Simulation summary

| formula | space group | case | method | remark | result |
|---|---|---|---|---|---|
| tetragonal Ca$_{2}$Y$_{2}$O$_{5}$ | I4/mmm | - | r2SCAN meta-GGA | - | ΔH$_{f}$ -3.27 eV/atom |
| tetragonal Mn$_{4}$Ni | I4/m | - | r2SCAN meta-GGA | - | V/N 13.8 Å³/atom |
| Li2InGaSe4 | I-4 | - | HSE06 hybrid DFT | - | computed smallest direct band-gap energy E$_{g}$,dir 2.88 eV |
| triclinic Ac$_{2}$NI$_{3}$ | P$\bar{1}$ | non-spin-polarized | vdW-DF-cx | - | computed band-gap energy 2.89 eV |
| triclinic CaNb$_{4}$Pd$_{2}$ | P$\bar{1}$ | - | r2SCAN meta-GGA | - | ΔH$_{f}$ -0.25 eV/atom |
| hexagonal Mg$_{3}$SbP | P6$_{3}$cm | - | r²SCAN+rVV10 | - | mass density 2.97 g/cm³; formation energy with respect to competing phases 19 meV per atom; cohesive energy 2.99 eV/atom |
| orthorhombic CuGa$_{2}$RhS$_{5}$ | Cmcm | - | r²SCAN+rVV10 | - | maximum local magnetic moment 0.45 μ_B; spontaneous magnetization 0.04 T; spin polarization ratio at the Fermi energy (absolute value) 63 %; energy advantage of parallel spin alignment over the best alternative arrangement 5 meV per magnetic atom |
| Be4As2S | I-4m2 | - | r²SCAN+rVV10 | - | magnetic moment 0.00 μ_B/atom |
| monoclinic Ni$_{3}$In$_{2}$O$_{6}$ | C2/m | - | r²SCAN+U | - | magnetic moment 0.00 μ_B/atom |
| orthorhombic SO$_{2}$ | Aea2 | - | r²SCAN+rVV10 | - | K$_{0}$ 12 GPa |
| orthorhombic GaSi$_{2}$Sb | Pmn2$_{1}$ | - | r²SCAN+rVV10 | - | mass density 4.25 g/cm³; formation energy with respect to competing phases 45 meV per atom; cohesive energy 3.92 eV/atom; D(E$_{F}$) 0.02 per eV per atom |
| Co3Al4 | R-3m | - | r2SCAN meta-GGA | the magnetic order is undecided | maximum local magnetic moment 0.51 μ_B; spontaneous magnetization 0.00 T; spin polarization ratio at the Fermi energy (absolute value) 0.00 %; energy advantage of parallel spin alignment over the best alternative arrangement -1 meV per magnetic atom |
| triclinic Ag$_{2}$TaNbTe$_{5}$ | P$\bar{1}$ | - | r²SCAN+rVV10 | - | magnetic moment 0.00 μ_B/atom |
| Co6Si2B | P-62m | (21-30) surface | r2SCAN meta-GGA | - | γ$_{surf}$ 2.43 J/m2 |
| In2Sn2S5 | P21/m | - | r²SCAN+rVV10 | - | ΔH$_{f}$ -0.53 eV/atom |
| Sr2AuSb | Fm-3m | - | HSE06 hybrid DFT | - | computed smallest direct band-gap energy E$_{g}$,dir 0.98 eV |
| hexagonal ScZrMn$_{3}$Co | P6$_{3}$mc | - | PBEsol+DMFT at 600 K with a fixed double counting, paramagnetic | - | computed paramagnetic-phase band gap from dynamical mean-field theory 0.0 eV; DMFT mass enhancement 1/Z 2.92; γ$_{DMFT}$ per f.u. 56.5 mJ/(mol K²); equal-time local moment from DMFT 2.67 μ_B; long-time local moment from DMFT 1.80 μ_B |
| hexagonal V$_{3}$MoAl$_{2}$C$_{2}$ | P6$_{3}$/mmc | - | r2SCAN meta-GGA | - | K$_{0}$ 191 GPa |
| (311)-oriented monoclinic Fe$_{3}$Co$_{4}$ surface | C2/m | - | r2SCAN meta-GGA | - | γ$_{surf}$ 2.61 J/m2 |
| monoclinic Ga$_{2}$Hf$_{2}$O$_{7}$ | Pc | - | the learned potential PET-MAD, at its own relaxed structure and not DFT's | - | equilibrium volume predicted by a machine-learned interatomic potential 13.60 Å³/atom; MLFF-predicted E$_{form}$ after MLFF relaxation -2.338 eV/atom; formation energy with respect to competing phases, with relaxations and energies from the same ML interatomic potential 690 meV per atom |
| orthorhombic BaSrGa$_{2}$Se$_{5}$ | Pca2$_{1}$ | - | r2SCAN meta-GGA | - | ΔH$_{f}$ -1.50 eV/atom |
| W2FePd | P-1 | - | r2SCAN meta-GGA | the magnetic order is undecided | maximum local magnetic moment 3.40 μ_B; spontaneous magnetization 0.65 T; spin polarization ratio at the Fermi energy (absolute value) 33 %; energy advantage of parallel spin alignment over the best alternative arrangement 0.0 meV per magnetic atom |
| orthorhombic ordered Cs$_{0.75}$Li$_{0.25}$Ge | Pnma | - | HSE06 hybrid DFT | - | computed smallest direct band-gap energy E$_{g}$,dir 1.62 eV; computed energy gap including spin-orbit interaction 1.61 eV |
| orthorhombic ZnGaSe$_{2}$ | Pnnm | - | r²SCAN+rVV10 | - | magnetic moment 0.00 μ_B/atom |